Computed values

* K4PCl [P-6m2]: PET-MAD-S 1.6 (machine-learned potential) lowest zone-centre optic mode frequency (negative when imaginary) 49.83 cm⁻¹
* BaSeO4 [F-43m]: PBEsol lattice constant a 7.571 Å, mass per unit volume 4.291 g/cm3, average nearest-neighbor distance ⟨d_NN⟩ 1.904 Å
* Mg2CdZn5Se8 [R3m], -3% biaxial strain in the (0001) plane: PBEsol hole eff. mass (directional harmonic avg.) 0.419 m_0, strain energy per atom 14.09 meV per atom, average in-plane stress (tensile positive) -3.149 GPa
* ordered Sn0.5Si0.5O2 [Cmmm], (001) plane strained biaxially by -0.75%: TPSS calculated E_gap 2.07 eV